Nb15Al3Sn2 (P2/m), (10-1) surface | r2SCAN meta-GGA | surface energy: 2.1 J m⁻²
orthorhombic Li2Pt5Al(041) (Pbam, no. 55) | r2SCAN meta-GGA | surface energy: 1.6 J m⁻²
hexagonal Ni3Ga2As(20-21) (P-6m2, no. 187), spin-unpolarized | r2SCAN meta-GGA | surface energy: 1.4 J m⁻²
rhombohedral cesium germanium bromide(11-20) | r2SCAN+rVV10 | surface energy: 0.2 J m⁻²